Computed values

With vdW-DF2, we obtain for the (010) surface of BaAuSbTe3 (space group P21/m) (6.7 Å film) an electron affinity χ of 3.93 eV.

With HISS, we obtain for a Cd5 Se3 Te2(100) slab (space group I-4m2) (4.4 Å thin film) an electron affinity χ of 3.39 eV.

With HSE06, we obtain for an atomically thin sheet of F8 Hf1 Sn2 (space group C2/m) (2-layer-thick film) an electron affinity χ of 1.65 eV.

With HSE06+D3, we obtain for an atomically thin sheet of S4 Sn1 Te1 (space group P2/m) (4-layer-thick film) an electron affinity χ of 4.92 eV.

Calculations on a Ga4 Ge1 Sb2 Te1(100) slab (space group I-42m) (12.1 Å thin film) with HSE06 yield an electron affinity χ of 3.67 eV.

Calculations on a P1 S4 Sb1(110) slab (space group C2221) (5.4 Å thin film) with r2SCAN yield an electron affinity χ of 3.59 eV.

When Lu2 O3 (Ia-3) is measured, the electron affinity is 2 eV. With HISS, we obtain for a Lu2 O3(0001) slab (space group R-3c) (7.4 Å thin film) an electron affinity χ of 1.04 eV.

With vdW-DF3-opt2, we obtain for the (100) surface of Mg2AgAlS4 (space group I-42m) (14.2 Å film) an electron affinity χ of 5.01 eV.